Calculated properties

| crystal | symmetry | system | method | remark | effective mass of electrons [m₀] |
|---|---|---|---|---|---|
| Sc2Se3 | R-3m | - | DFT (LDA) | - | 0.48 |
| sulvanite Cu3NbS4 | - | - | DFT-r2SCAN | - | 1.19 |
| cubic LaAlO3 | Pm-3m | +0.8% biaxial strain in the (001) plane | PW91 | - | 0.56 |
| Cd5ZnSSe5 | Cm | - | DFT-PBE | - | 0.07 |
| CaHI | - | two-dimensional structure, using the CaHBr cell parameters | r2SCAN+D3(BJ)-ATM+SOC | - | 0.46 |
| SrSnO3 | P4/mbm | - | SCAN | - | 0.30 |
| Pb5Se2Te3 | C2/m | ε_biax = +1% in the (001) plane | DFT-PBEsol | - | 0.13 |
| BiFe2AlO6 | R3 | ε_biax = -1.6% in the (0001) plane | DFT-PBE | - | 1.75 |
| PbAgOF | P4/nmm | - | DFT-PBE | - | 0.50 |
| In2GaAl2P5 | Cm | -3% biaxial strain in the (001) plane, other dimensions held | DFT-PBE | - | 0.34 |
| ilmenite-type ZnSnO3 | R-3 | - | optB88-vdW | - | 0.20 |
| Mg4ZnCdO6 | Pm | (001) in-plane biaxial strain of +1%, no out-of-plane cell relaxation | mBJ | - | 0.39 |
| GaAlN2 | P3m1 | - | PBE+D3(BJ) | - | 0.24 |
| CsGeBr3 | Pm-3m | using the CsSnBr3 cell parameters | DFT-PBEsol | - | 0.18 |
| Sn3Si2GeS12 | P2 | 2.5 GPa | DFT-PBE | doubtful | 0.82 |
| HfZrTi2S8 | Pm | ε_biax = -2.4% in the (001) plane | GFN1-xTB (tight binding) | doubtful: it relaxed to a cell whose proportions differ from the given one's by over 8% | 5.54 |
| Hf3GeO8 | C2/m | - | DFT-PBEsol | - | 0.53 |
| GeSi9 | I-4m2 | - | DFT-PBEsol | - | 0.26 |
| InAlO3 | R3 | (0001) in-plane biaxial strain of +2.25%, no out-of-plane cell relaxation | DFT-PBEsol | - | 0.25 |
| As3N5 | Imm2 | ε_biax = +2.4% in the (100) plane | DFT-r2SCAN | - | 0.27 |
| ScAu2FeO4 | C2/m | - | DFT-r2SCAN | doubtful | 2.92 |
| Al2PSb | R3m | 4 GPa | DFT-r2SCAN | - | 0.33 |
| WMo3S8 | P-6m2 | - | PBE+D3(BJ) | - | 0.59 |
| SnGe3Si2N8 | Pm | - | DFT-r2SCAN | - | 0.31 |